Calculated properties

[GAM] RbKCs2SeS (space group I2_12_12_1): energy of mixing from Cs2KRbS2 and Cs2KRbSe2 in the P-4m2 structure = 2.887 meV/atom